{"formula": "V2CP MAX phase", "sg": "P63/mmc", "xc": "PET-OMAD-S (machine-learned potential)", "V/N [Å³/atom]": 11}